Computed values

[HSE06 on r2SCAN geometries] a-In-Ga-O (cation ratio In:Ga = 2:1), In atom (bonded to 6 O at 2.13 to 2.44 Å), defect-free, quenched sample 1 (remark: such values missed their lab check, which had only other elements; a learned potential made the glass): ¹¹⁵In quadrupolar coupling constant C_Q = 200 MHz
[scalar-relativistic LDA] Ga–Br pair (neutral atoms, isolated), lowest electronic state found, head-on collision, by centre-of-mass energy (remark: not checked against measurements): turning-point distance for a collision energy of 1 eV = 1.677 Å, turning-point distance for a collision energy of 3 eV = 1.619 Å, turning-point distance for a collision energy of 10 eV = 1.482 Å, turning-point distance for a collision energy of 30 eV = 1.286 Å, turning-point distance for a collision energy of 100 eV = 1.027 Å, turning-point distance for a collision energy of 300 eV = 0.807 Å
[r2SCAN+rVV10] bare Ru(0001), reaction Si(nPr)Cl3 → SiC3H7* + Cl* + Cl* + Cl* (Si(nPr)Cl3 = trichloro(propyl)silane), 1.01 nm² cell (remark: this method missed its lab check on barriers): barrier height measured from the adsorbed state = 0.65 eV, TS energy relative to separated reactants = -0.46 eV
[ωB97X-D3(BJ)] the gas-phase insertion TiBr4 + SiF2 → Ti(SiBrF2)Br3: ΔS of reaction at 1 bar and 298 K = -153.3 J/(mol K), zero-point energy correction to the reaction enthalpy = 6.5 kJ mol⁻¹